Q: What does PBE, from the optical spectrum give for CaPdSb in Pnma (wavelength: 633, thickness: 10)?
A: The intraband plasma energy ħω_p is 3.62 eV.

Task: estimate the r²SCAN result for Ti2AuN in P63/mmc.
Answer: ΔEf -1.2 eV per atom

Q: What does r2SCAN+rVV10 give for Bi2Pt3 in P-6m2?
A: The theoretical density is 15.77 g/cm^3, the formation energy with respect to competing phases is 251 meV per atom, the cohesive energy Ec is 4.66 eV per atom and the density of states at the Fermi energy is 0.69 per eV per atom.

Q: What does a learned potential, harmonic, on a structure that the potential relaxed and DFT didn't give for LiBa6Au2 in P-62m?
A: The frequency of the softest zone-centre optic mode with a machine-learning interatomic potential (negative when imaginary) is -21 cm^-1, the ω_max(Γ) (MLIP, no LO-TO splitting) is 256 cm^-1, the MLIP-predicted frequency of the softest cell-doubling mode (negative for an unstable mode) is -21 cm^-1, the largest imaginary phonon frequency from a machine-learning potential (given as negative, 0 if none) is -21 cm^-1 and the maximum phonon frequency (machine-learning potential) is 263 cm^-1.

Q: What does an optimally tuned hybrid (PBE-based) give for La2O4Zn in I4/mmm?
A: The tuned short-range exact-exchange admixture is 22.2 % and the ⟨r²⟩ − ⟨r⟩² of the Wannier function used for tuning is 1.65 Å².

Task: estimate the r2SCAN+rVV10 result for AsCdNa in Pnma.
Answer: CBM effective mass 0.03 m_0

Q: What does r2SCAN, averaged at 300 K give for alpha-SnSe in Pnma?
A: The mean hole effective mass mh* is 0.46 m_0.
Experiment gives it a hole mass of 0.15 m_e (orthorhombic, distorted NaCl).

Q: What does r²SCAN give for CuLi2Sn in F-43m?
A: The minimum plasma energy over polarizations is 6.82 eV, the solar absorptivity of a planar surface is 29 %, the Q_LSP (−ε′/ε″) at 300 nm is 0.23, the reflectivity R(λ = 300 nm) is 56 %, the T_vis (daylight, 10 nm thick film) is 88 % and the 300 nm reflectivity contrast between light polarizations is 0 points.